r2SCAN+rVV10 gives monoclinic Hf0.5Zr0.5O2 (P21/c) alloyed with Mg and Ta at 6.25% and 12.5% of the metal sites, respectively (stress-free, one quasi-random Hf13Zr13Ta4Mg2O64 cell) (remark: not checked against measurements) a calculated VBM–CBM gap (counting any defect levels) of 4.03 eV. PBEsol with spin-orbit coupling predicts that α-In2Se3-type monolayer GaInTe3 (Te-Ga-Te-In-Te, bottom to top) (the polar form is the one with its fourfold metal below, in the reversed form with its fourfold metal above, on the polar form's lattice) (remark: not checked against measurements) has a calculated VBM–CBM gap of 0.28 eV. HSE06 on r2SCAN+rVV10 geometries gives RP-structured Ba4Hf3O10 ((001) film at +2% biaxial strain, space group I4/mmm) (remark: not checked against measurements; functionals give different space groups) a calculated VBM–CBM gap of 5.00 eV. HSE06 on r2SCAN+rVV10 geometries gives Mg/Hf co-substituted wurtzite AlN with cation-site fractions of 16.7% Mg and 16.7% Hf ((0001) film at -2% biaxial strain, one quasi-random Al32Mg8Hf8N48 cell, uniform polarization reversal through the layered hexagonal structure) a calculated VBM–CBM gap (at the transition state) of 2.02 eV. r2SCAN gives polar orthorhombic Hf0.5Zr0.5O2 (space group Pca2₁) (clamped to the polar phase's (011) plane at +1% biaxial strain, in its own lowest orientation, one quasi-random Hf16Zr16O64 cell) (remark: not checked against measurements) a calculated VBM–CBM gap of 4.56 eV. HSE06 on r2SCAN+rVV10 geometries predicts that NaCl-type Zn0.67Mg0.33O with In on 4.17% of cation sites, compensated by 2.08% cation-site vacancies (stress-free, one quasi-random Zn29Mg16In2O48 cell) (remark: this method missed its lab check) has a calculated VBM–CBM gap (counting any defect levels) of 3.40 eV. r2SCAN+rVV10 gives SnS-type PbSnTe2 monolayer, SnTe side up and PbTe side down (relaxed from a polar start) (remark: not checked against measurements) a calculated VBM–CBM gap of 1.13 eV. HSE06 on r2SCAN+rVV10 geometries predicts that polar orthorhombic ZrO2 (space group 29) with cation-site Mg at 6.25% and compensating O vacancies on 3.12% of the O sublattice ((001) film at +2% biaxial strain, one quasi-random Zr30Mg2O62 cell, uniform polarization reversal with the polar and spacer layers swapping roles) has a calculated VBM–CBM gap (at the transition state) of 5.32 eV. HSE06 on r2SCAN+rVV10 geometries gives polar orthorhombic Hf0.5Zr0.5O2 (space group 29) with cation-site Ba at 3.12% and compensating O vacancies on 1.56% of the O sublattice ((111) film at +3% biaxial strain, one quasi-random Zr16Hf15BaO63 cell, uniform polarization reversal with the polar and spacer layers swapping roles) a calculated VBM–CBM gap (at the transition state) of 5.43 eV. PBEsol gives polar orthorhombic Hf0.5Zr0.5O2 (space group 29) with cation-site Gd at 12.5% and compensating O vacancies on 3.12% of the O sublattice ((111) film at +2% biaxial strain, one quasi-random Hf14Zr14Gd4O62 cell) (remark: not checked against measurements; the polar phase is strongly distorted; 4f levels left out) a calculated VBM–CBM gap (counting any defect levels) of 3.70 eV. DD-PBE0 on r2SCAN+rVV10 geometries gives Cd-doped BaTiO3 perovskite (1 Cd replacing Ba per 8 f.u.) (stress-free, space group Cm) (remark: not checked against measurements; functionals give different space groups) a calculated VBM–CBM gap of 3.35 eV. HSE06 predicts that vacancy-compensated Y-doped Pca2₁ HfO2 (Y on 6.25% of cation sites, vacancies on 1.56% of O sites) with the dopants filling adjacent cation planes normal to b in turn (stress-free, Hf30Y2O63 cell) (remark: not checked against measurements) has a calculated VBM–CBM gap (counting any defect levels) of 5.09 eV.